First-principles data

When CdZn₅S₆ in R3 (uniaxial strain ε = +3% along [112̄0]) is calculated with HSE06, the mean transverse strain is -0.882 %. We ran r2SCAN+D3(BJ) on C₂H₈CdI₂N₄Se₂ in P2₁/c and found that its mean electron mass is 0.83 electron masses. When MnPt₅Zn₄ in P4/mmm is calculated with MACE-MPA-0 (machine-learned potential), the shear modulus (Hill average) is 67.29 GPa, the Young's modulus (Hill average) is 179.3 GPa, the elastic constant C11 is 275.7 GPa, the elastic constant C12 is 105.7 GPa, the elastic constant C13 is 151.4 GPa and the elastic constant C33 is 232.8 GPa. We ran r²SCAN on HfZr₇C₄N in R3m and found that its density of states within about 0.4 eV of the Fermi level is 0.354 states/eV per atom, its shear modulus (Hill average) is 102.2 GPa, its Young's modulus (Hill average) is 254.1 GPa, its elastic constant C11 is 340.4 GPa, its elastic constant C12 is 91.98 GPa and its elastic constant C13 is 80.90 GPa. We ran r²SCAN on Ti₂TaMoC₃ in P1̄ (biaxially strained by -0.5% in the (010) plane) and found that its density of states within about 0.4 eV of the Fermi level is 0.414 states/eV per atom, its energy relative to the unstrained cell is 0.810 meV/atom and its mean in-plane stress, positive in tension is -2.277 GPa. We ran r²SCAN on Au₂Cu₃NiGa₂ in Amm2 and found that its volume is 14 Å³ per atom. We ran PBEsol on PdZnO₂ in R3̄m and found that its volume is 11 Å³ per atom. We ran PBEsol on Nb₃TiC₂Sn₂ in P3m1 and found that its volume is 15 Å³ per atom. We ran HSE06 on ordered Mg₀.₂Hg₀.₈S in P3m1 (ordered P3m1 structure with 20% unlike-atom pairs) and found that its calculated band gap is 0.8 eV. When WTi₂S₆ in P6̄m2 is calculated with r²SCAN, the density of states within about 0.2 eV of the Fermi level is 0.293 states/eV per atom. We ran PBEsol on ordered ZrAuAl₀.₂₅Ga₀.₇₅ in P4̄3m (uniaxial strain ε = +2% along [001]) and found that its onset of strong absorption (10 per μm) is 1.230 eV, its reflectance at 589 nm is 54.09 %, its refractive index at 589 nm is 5.186, its extinction coefficient at 589 nm is 2.631, its refractive index at 193 nm is 1.527 and its extinction coefficient at 193 nm is 2.043. We ran mBJ on Li₅HF₄ in R3̄m (ε_biax = +4.5% in the (0001) plane, all other strains zero) and found that its mean electron mass is 0.98 electron masses. When HfZrS3Se in Pm is calculated with rev-vdW-DF2, the bulk modulus is 36 GPa. When Ba₄Sn₂SO₇ in C2/m is calculated with PET-MAD-S 1.6 (machine-learned potential), the shear modulus (Hill average) is 43.74 GPa, the Young's modulus (Hill average) is 112.6 GPa, the Poisson's ratio (Hill average) is 0.286, the longitudinal speed of sound in a polycrystal is 4.920 km/s, the transverse speed of sound in a polycrystal is 2.692 km/s and the elastic Debye temperature is 339.2 K. When Na₄Co₇O₁₆ in P2₁ is calculated with PBEsol+SOC, the net moment is 0.4 μB per atom. When AuIn in P2₁/m is calculated with HSE06, the density of states within about 0.2 eV of the Fermi level is 0.248 states/eV per atom.